Calculated properties

HF-adsorbed Ge(100) (θ = 1.6 HF/nm², clean starting surface: p(2×2), buckled dimers), A = 1.28 nm² per surface cell / r2SCAN+rVV10 (remark: this method missed its lab check on level shifts) / shift of the vacuum level from the unmodified surface, relative to the potential deep in the slab 0.53 eV
rutile-type TiO2(110) slab with 2.6 HCl per nm² adsorbed on its originally bare surface, A = 1.15 nm² per surface cell / rev-vdW-DF2//r2SCAN+rVV10 (remark: sensitive to the slab's thickness) / shift of the vacuum level from the unmodified surface, relative to the potential deep in the slab 0.38 eV
hydroxyl-terminated alpha-Al2O3 (0001) (15.3 bridging OH per nm²) at a HCl coverage of 5.8 per nm², A = 1.37 nm² per surface cell / r2SCAN+rVV10 / shift of the vacuum level from the unmodified surface, relative to the potential deep in the slab 3.33 eV
initially bare wurtzite ZnO(10-10) after replacing 4.5 O per nm² by 2 F apiece, A = 1.34 nm² per surface cell / RPBE//r2SCAN+rVV10 / shift of the vacuum level from the unmodified surface, relative to the potential deep in the slab 1.25 eV